Calculated properties

Crystal  Symmetry  Theory  Bulk modulus [GPa]
Al3As2Sb  I-4m2  PET-OMat-S (machine-learned potential)  60